Calculated properties

fcc Ru; PBEsol; electronic DOS in a window of about ±0.4 eV centered on the Fermi energy: 1.029 states/eV per atom
CsSnF2Br (Cm), neutral F vacancy, 35-atom cell; r2SCAN; net μ_spin per cell: 0.998 μB; maximum spin magnetic moment on a single atom: 0.330 μB